Calculated properties

Crystal	Space group	Case	Functional	Result	experimental value
NaCl-type PuTe	-	Lu incorporated on the Pu sublattice (Lu_Pu), on 1 of 16 sublattice sites	r2SCAN	density of states within about 0.4 eV of the Fermi energy 1.313 states/eV per atom; spin polarisation of the electronic states near the Fermi level 82.30 %; net magnetic moment of the simulation cell (spin only) 88.1 Bohr magnetons; largest local magnetic moment (spin contribution) 5.415 Bohr magnetons	-
SrRuSi3	I4mm	neutral Ru vacancy, 25-atom cell	r2SCAN+SOC	density of states within about 0.4 eV of the Fermi energy 0.382 states/eV per atom	-
Pb3CdS4	Pm-3m, #221	-	r2SCAN	density of states within about 0.4 eV of the Fermi energy 0.107 states/eV per atom	-
Ca3Pd7Ag2	C2/m, #12	neutral Pd monovacancy (V_Pd) (6-fold site), supercell of 36 atoms	AM05	density of states within about 0.4 eV of the Fermi energy 0.433 states/eV per atom	-
IrGe2	Fm-3m, #225	neutral Ge monovacancy (V_Ge), supercell of 24 atoms	rev-vdW-DF2	density of states within about 0.4 eV of the Fermi energy 0.547 states/eV per atom	-
Mg4Pt2PdAg	R-3m	-	r2SCAN	density of states within about 0.4 eV of the Fermi energy 0.314 states/eV per atom	-
ZrSiP2	Pm	Sn substituting for Si, 25% Sn	r2SCAN-L	density of states within about 0.4 eV of the Fermi energy 0.081 states/eV per atom	-
NpCo2	Fd-3m, #227	-	BEEF-vdW	density of states within about 0.4 eV of the Fermi energy 2.361 states/eV per atom; largest local magnetic moment (spin contribution) 0.000 Bohr magnetons	ordered moment = 0.5 μB (Laves phase, polycrystal, for Np, 5 K, field-induced ferromagnetic state above 25 kOe, neutron diffraction)
Ti4GeN2	Cmcm, #63	Sn incorporated on the Ti sublattice (Sn_Ti) (14-fold site), on 1 of 24 sublattice sites	HSE06	density of states within about 0.4 eV of the Fermi energy 0.369 states/eV per atom	-
SrFe2P4	I4/mmm, #139	As incorporated on the P sublattice (As_P), on 1 of 16 sublattice sites	SG4	density of states within about 0.4 eV of the Fermi energy 0.572 states/eV per atom	-
LaNi4Ge2	I4/mcm	-	r2SCAN	density of states within about 0.4 eV of the Fermi energy 0.679 states/eV per atom	-
Y2AsSb	R-3m	Hf substituting for Y, 1 in 14	optPBE-vdW	density of states within about 0.4 eV of the Fermi energy 0.182 states/eV per atom	-